Calculated properties

Crystal & Space group & System & Method & Remark & Result \\
\hline
ZrCu2Sn & P6_3/mmc & neutral Cu-on-Sn antisite defect, cell size N_atoms = 32 & HISS & - & DOS near EF (about ±0.4 eV) 0.153 states/eV per atom \\
Ga5N2P2As & Imm2 & (1 0 0) surface, 7.3 Å thick & HISS & - & IP 5.3 eV \\
TaW2CrN4 & P1 & - & HSE06 & - & DOS near EF (about ±0.4 eV) 0.203 states/eV per atom; largest on-site spin moment 2.616 Bohr magnetons \\
PtIn2 & - & (101) thin film, thickness ~11 Å, Cd replacing the outermost In atoms & HSE06 & - & DOS near EF (about ±0.2 eV) 0.409 states/eV per atom \\
tetragonal yttrium disilicide & - & Zr at the Y position, sublattice concentration 1/10 & AM05 & doubtful: it includes the strain energy of another functional's geometry & energy of substitution 0.8 eV \\
Ga7PAs2Sb4 & Imm2 & neutral Sb-site vacancy (site 1 of 4), 28-atom cell, μi = μi(pure element) & r²SCAN+rVV10 & - & formation energy E_f 2.9 eV \\
Ta3Mo5 & Im-3m & neutral H interstitial, cell size N_atoms = 32 & r2SCAN & - & maximum host-atom displacement Δr_max 0.059 Å \\
Sr2Pd4Sn3As & P-4m2 & - & HSE06 & - & DOS near EF (about ±0.4 eV) 0.385 states/eV per atom \\